Simulation summary

Ti diffusion along the coincidence interface of Mo(110) with Ti-terminated TiN(111), domain-matched at 14:13 surface unit cells, 0.8° twist, TiN carrying strains of 0.2% and -2.7% / r2SCAN (remark: this method missed its lab check; an idealized interface) / [1̄11] diffusion activation energy, migration plus any defect formation: 4.35 eV / [11̄2] diffusion activation energy, migration plus any defect formation: 4.35 eV / activation energy difference relative to bulk diffusion, along the easiest direction: -0.21 eV / segregation-corrected activation energy difference, Q_gb + E_seg − Q_bulk (easiest direction): -0.05 eV
Cl-precovered Ir(111) (7.8 Cl per nm²) with adsorbed CH₃CH₂I, surface cell area 1.03 nm² / r2SCAN+rVV10//rev-vdW-DF2 (remark: the same calculation in rev-vdW-DF2 missed its lab check on clean surfaces; the search may have missed a lower arrangement of the layer) / energy of adsorption (negative = exothermic): -0.60 eV / ΔE_ads relative to the clean surface (positive = weaker adsorption): 0.82 eV
initially bare Si₀.₅Ge₀.₅(100)-p(2×2) with buckled dimers after adsorption of 1.6 O per nm², removal of one surface atom as GeO(g), 1.23 nm² surface cell / r2SCAN+rVV10 (remark: not checked against measurements; a rebuilt layer, which a real surface needn't reach; an upper bound; one random arrangement of the alloy) / lowest-energy removal cost among the sites examined, any ligands taken off the surface: 5.03 eV
reaction Ru(CH2CHCHCH2)(PhEt)* → Ru(CH2CHCHCH)(PhEt)* + H* on Ru(0001) precovered with 7.5 CO per nm², 1.59 nm² cell, PhEt: ethylbenzene / RPBE//rev-vdW-DF2 (remark: the clean surface was searched harder than the layer) / transition-state destabilization relative to the clean surface, both energies referenced to the gas (positive = less stable): 3.59 eV
post-reaction complex of the ligand exchange Mo(CH₃)₃Cl₂ + Al(CH₃)₃ → Mo(CH₃)₄Cl + Al(CH₃)₂Cl in the gas phase, doublet spin state / PW6B95-D3(BJ)//ωB97X-D3(BJ) (remark: not checked against measurements) / H − H(separated reactants) at 298 K: -97.8 kJ mol⁻¹
Ge(110), with one F on each top Ge atom, etch step (*Ge)GeF3 + H2O(g) → *GeH + GeF3(OH)(g) (H2O breaking the last Ge-Ge back bond; once the site has reacted with 2 F2), 1.36 nm² cell / rev-vdW-DF2//r2SCAN+rVV10 (remark: not checked against measurements) / reactant adsorption energy (negative if bound): -0.64 eV
the gas-phase oxidative addition Rh(Me-amd)(CO) + HBr → RhH(Me-amd)Br(CO), Me-amd: N,N'-dimethylacetamidinate / r2SCAN-D4//ωB97X-D3(BJ) (remark: the same calculation in ωB97M-V missed its lab check on transition metals' reaction enthalpies) / enthalpy change from reactants to products at 298 K: -181.8 kJ mol⁻¹
Si at the Σ13 (510)[001] symmetric tilt grain boundary in bcc W, 1.3 solute atoms per nm² / r2SCAN (remark: this method missed its lab check) / solute segregation energy from its most stable site in bulk W to the most favourable segregation site (negative for exothermic segregation): -2.09 eV
Nb₂O₅ (amorphous), reaction Nb-O + H2S → Nb-SH + H-O of one molecule with one Nb-O bond, for one 3.39 Å Nb–O bond chosen for its low-energy transition state, attacked Nb coordinated by 5 O, leaving O by 2 Nb, Nb–O–Nb angles 113° and 134° to that bond / rev-vdW-DF2 on r2SCAN+rVV10 geometries (remark: the same calculation in r2SCAN+rVV10 missed its lab check on reaction energies; a learned potential made the glass; other bonds change too; the search is unsure in glasses with a metal; the attacked bond doesn't fully break; counted from a lower form of the glass) / overall reaction energy from the free gas molecule and guest-free glass to the product (negative if downhill): -0.47 eV
Si dangling bond backed by two Si and one O near the SiO₂/Si₀.₇₅Ge₀.₂₅(001) interface, with the Si₀.₇₅Ge₀.₂₅ strained to Si, 0.7 Å into the Si0.75Ge0.25 from interface 2, total charge 0, reaction: Si• + H2O → Si-OH + H / r2SCAN + harmonic transition-state theory (remark: one path at one site in one model; the bonds that change differ from those named; the released atom ends up bonded, not free; only one step of a longer route, starting from an intermediate; only H's modes are counted; no tunnelling; not checked against measurements) / reverse-rate isotope ratio, H over D, at T = 125 °C: 2.5 / reverse-rate isotope ratio, H over D, at T = 400 °C: 1.8
β-Si₃N₄ (0001) facet functionalized with NH₂ at 6.0/nm² and NH at 6.0/nm², I atom (in I3Si; bonded to Si; one of 3 alike) of the adsorbed product of the step N-H* + SiI4 → N-SiI3* + HI, coverage = 0.67/nm2 / r2SCAN ΔSCF on r2SCAN+rVV10 geometries (remark: not checked against measurements; the product may have lower forms) / E_B(I 3d5/2) − E_B(I 3d5/2, I bonded to Si in SiI₄ gas): -1.93 eV / ΔBE_initial(I 3d5/2) vs. I bonded to Si in SiI₄(g): -1.09 eV / final-state component ΔE_final of the I 3d5/2 shift from I bonded to Si in SiI₄ gas: -0.84 eV
splitting of surface-bound NbBr₅ into adsorbed NbBr₄ and one bromine adatom on the silicon-terminated (101̄2) face of NbSi₂ precovered with 16.9 niobium atoms per square nanometer, surface cell area 1.53 nm² / harmonic transition-state theory on r2SCAN+rVV10//rev-vdW-DF2 (remark: the same calculation in rev-vdW-DF2 missed its lab check on clean surfaces' barriers; the surface itself rearranges; counts from the reactant's rearranged layer; the layer is metastable; only an estimate, as no saddle converged; may be too fast, as any rise to the separated fragments isn't counted) / log10 of the probability of reaction per surface impingement from the gas at 300 °C: 0.0
amorphous mixed oxide of indium, gallium and zinc in the atomic proportions 10:1:1, O atom (bonded to 3 In and 1 Ga; 2.79 Å from the defect) at an O vacancy with one H 2.6 Å away (charge -1; as H on metal; the missing O was bonded to 3 In; the metals nearest to the vacant site are In at 1.9 Å, In at 2.2 Å, In at 2.3 Å, In at 2.9 Å and Zn at 3.2 Å) / r2SCAN (remark: such values missed their lab check; a learned potential made the glass; it may ionize in a larger cell; metals trap two of the electrons, and in HSE06 such forms are almost never as stable as charge +1) / C_Q(¹⁷O): 2.46 MHz / EFG asymmetry parameter η: 0.83
lone calcium adatom on suspended monolayer 1H-MoSe₂ with one Mo vacancy and its entire first Se coordination shell of six atoms also vacant, adsorption configuration, supercell of 74 atoms excluding the adatom / r2SCAN+rVV10 / E_HOMO − E_vac (atom side): -5.30 eV / ε_LUMO relative to E_vac on the atom's side: -5.04 eV
H-terminated Si(111) (one H per surface Si atom), etch step (*Si)2SiI2 → the surface without it + SiI2(g) (SiI2 leaving; once the site has reacted with 1 HI), 1.15 nm² surface cell / transition-state theory on RPBE//r2SCAN+rVV10 (remark: r2SCAN+rVV10 missed its lab check on barriers; the products lie above the transition state; the saddle may be that of another motion) / log₁₀ k at 25 °C (barrier crossing, k in s⁻¹): -15.0 / log₁₀ k at 250 °C (barrier crossing, k in s⁻¹): -2.6 / log₁₀ k at 600 °C (barrier crossing, k in s⁻¹): 4.0
gaseous Cu(nacnac)(N2), name: (N,N'-dimethyl-2,4-pentanediiminato)(dinitrogen)copper / ωB97M-V without VV10//ωB97X-D3(BJ) / μ: 0.62 D
bilayer of H-MoSeTe (Se-Mo-Te from the bottom) sliding from AbA BaB to AbA CbC stacking, atomic planes listed from the bottom, A/B/C for anions and a/b/c for cations / r2SCAN+rVV10 (remark: not checked against measurements) / interlayer sliding barrier starting from AbA CbC stacking: 3.83 meV per unit cell / maximum interlayer shear stress τ_max (from AbA BaB stacking): 593 MPa
the gas-phase ion-pair formation e⁻ + GaBr3(NHMe2) → GaBr3⁻ + HNMe2⁺ + e⁻ / CCSD(T)//ωB97X-D3(BJ) (remark: not checked against measurements) / minimum energy thermochemically required for the reaction at 0 K: 7.93 eV
extra oxygen atom in an interstitial position near the boundary between HfO₂ (amorphous) and MoS₂ (monolayer), 0.1 Å into the monolayer MoS2 from interface 2, bonded to 3 Hf at charge +2, bonded to 3 Hf at charge -2 / HSE06+D3(BJ) (remark: one site in one model; includes a wider rearrangement of the stack; the defect moves or rebonds away from this site; this method missed its lab check) / CTL (+2/0) referenced to the VBM of single-layer MoS₂: 0.61 eV / E_C − ε(+2/0) for monolayer MoS₂: 1.51 eV / ε(+2/0) − E_VBM, a-HfO₂: 1.51 eV / E_c − E(+2/0), amorphous HfO₂: 4.04 eV
WSe₂, Se knock-on, 2H, bonded to 3 W, 150-atom periodic cell, 0 K, lattice optimised with r2SCAN+rVV10, PKA direction about 3° off a bond, pointed at that neighbour, 3° from the closest bond, 46° off the c axis, path 0.1 Å from the W atom lying 2.5 Å ahead, E_R = 35.7 eV (single run) / r2SCAN molecular dynamics / ΔE_pot at 6.09 fs (relative to the pristine crystal): 3.95 eV / ΔE_pot at 8.71 fs (relative to the pristine crystal): 10.27 eV / ΔE_pot at 13.79 fs (relative to the pristine crystal): 25.97 eV / ΔE_pot at 20.2 fs (relative to the pristine crystal): 12.29 eV / ΔE_pot at 27.2 fs (relative to the pristine crystal): 4.93 eV / ΔE_pot at 42.1 fs (relative to the pristine crystal): 9.19 eV
rutile-type GeO₂(110) bearing 5.6 terminal F/nm² and 5.6 bridging F/nm² after fluorination, etch step *GeF2 + *O + HF(g) + H2O(g) → *GeF2-F + *O-H + H2O(g) (HF splitting its H-F bond over GeF2 and O, with H2O as the proton's relay), site Ge initially bonded to O at 1.84, 1.84, 1.86, 1.86 Å and F at 1.92, 1.92 Å, 1.07 nm² cell / r2SCAN+rVV10 (remark: other bonds change too; sensitive to the slab's thickness; the saddle covers only part of the step; so low a frequency is only rough) / ν_imag(TS) (lower bound): 160 cm-1
amorphous InGaZnO4, Zn atom (bonded to 4 O; 3.21 Å from the defect) at an O vacancy with one H 3.5 Å away (charge -1; as H on metal; the missing O was bonded to 3 In and 1 Zn; the metals nearest to the vacant site are Zn at 1.5 Å, Zn at 1.7 Å, Zn at 1.8 Å, Zn at 2.4 Å and Zn at 3.2 Å) / r2SCAN (remark: such values missed their lab check; a learned potential made the glass; metals trap two of the electrons, and in HSE06 such forms are almost never as stable as charge +1; includes a lasting rearrangement of the glass) / C_Q(⁶⁷Zn): 21.0 MHz / EFG asymmetry parameter η: 0.37
splitting of Si(CH₃)₂(OH)–OSiH₃ (a cluster mimicking low-k organosilica) at the Si–O bond by H₃PO₄ and H₃O⁺ acting together in water, direct reaction with 1 M pre-associated etchant without forming an adduct, 3 extra explicit solvent waters / ωB97M-V/SMD//B3LYP-D4 (remark: this method missed its lab check) / relative electronic energy of the pre-reactive complex (separated reactants set to zero): -49.0 kJ mol⁻¹ / electronic energy of the transition state relative to the separated reactants (Si-O forms, Si-O breaks and 2 H transfers): 17.9 kJ/mol / electronic energy of the product complex relative to the isolated reactants: -44.7 kJ mol⁻¹
InP [F-43m], Mn on In's site at the In core of the 90° Shockley partial, Burgers vector 1/6⟨112⟩, line along ⟨110⟩, glide plane (111), core structure: glide set, with the double-period reconstruction, one defect per 16.7 Å of line / r2SCAN (remark: this method missed its lab check in Si; includes the potential of a charged line, which depends on the cell) / dislocation binding energy for a Fermi level 0.54 eV above the valence band maximum, positive if attractive: 0.54 eV / dislocation binding energy for a Fermi level 1.03 eV above the valence band maximum, positive if attractive: -0.24 eV
ordered Mg₀.₂₅Zn₀.₇₅Se [#215], Nb_Mg, chemically ordered alloy / r2SCAN (remark: the spin is unsure) / no. of unpaired electrons for defect charge +3: 0.0 / no. of unpaired electrons for defect charge +2: 1 / no. of unpaired electrons for defect charge +1: 2 / no. of unpaired electrons for defect charge 0: 3 / local magnetic moment on the Nb atom in charge state +2, within its PAW sphere: 0.76 μB / local magnetic moment on the Nb atom in charge state +1, within its PAW sphere: 1.43 μB
Au [#225], freestanding 1.19-nm-thick (111)-oriented thin film, 5 atomic planes, ordered array of 6.8 O adatoms per nm² on the upper surface / RPBE on rescaled r2SCAN geometries (remark: partly reconstructed from the ideal cut) / Fermi-level DOS normalized per conductor atom: 0.368 states/(eV atom)
HfO₂ on Si(001) with a nitrided SiO₂ interfacial layer, Hf atom (bonded to 7 O at 2.04 to 2.25 Å; 4.9 Å into the amorphous HfO2 from the SiO2/HfO2 interface nearest the channel's lower face) in a stack / HSE06 (remark: one small model of the interface) / IAO atomic charge of hafnium in the electronic ground state: 1.58 e
reaction Ni(CH2CHCH2)(Cp)* + H* → Ni(Cp)* + CH3CHCH2* on Ni/Si-terminated NiSi(010) (axes b < a < c) / r2SCAN+rVV10//rev-vdW-DF2 (remark: the same calculation in rev-vdW-DF2 missed its lab check; a lower path, on which other bonds change too, may exist; the barrier may be far too high, as the path may not begin at the reactant's lowest pose; only an estimate, as no saddle converged) / E_TS − E_IS, with the reactants adsorbed separately as the initial state: 1.26 eV
NbN [#187], vacancy-mediated Y diffusion, Nb-site substitutional–vacancy pair, vacancy also on the Nb site / RPBE on r2SCAN geometries (remark: not checked against measurements) / solute–vacancy binding enthalpy at 0 K (positive when the pair is bound): 0.73 eV
a-InZnO (In:Zn = 2:1), O atom (bonded to 2 In and 2 Zn at 2.00 to 2.19 Å), no defects, quench #4 / LAK on r2SCAN geometries (remark: such values missed their lab check; a learned potential made the glass; the sign means little, as η is near 1) / C_Q(¹⁷O): -2.25 MHz
the aqueous oxidation of the Si-H bond of Si(SiH3)F2-H (a cluster model of silicon) by HO2⁻, 3 further explicit waters, etchant at 1 mol/L, an alternative to the lowest path found, multistep oxidation / DLPNO-CCSD(T)/CBS//B3LYP-D4 plus ωB97M-V/SMD solvation (remark: this method missed its lab check; rough, as a constrained structure stands in for a saddle) / free energy of activation ΔG_act (25 °C, max. rise from reactants or any prior minimum): 81.7 kJ mol⁻¹
short-circuited RuO₂(100)/Pca2_1-Hf₀.₅Zr₀.₅O₂(001)/RuO₂(100) heterostructure with each electrode terminated by its O plane, 8 cation planes thick, ordered alloy, rutile RuO2 strained to fit the film, abrupt single-domain model, polarization counted from cubic fluorite, with 1/2 H added for each outermost cation at its top interface, polarized away from the top interface / r2SCAN+rVV10 (remark: not checked against measurements; sensitive to spin) / out-of-plane electric field in the film (negative when opposite to the polarization): -6.4 MV/cm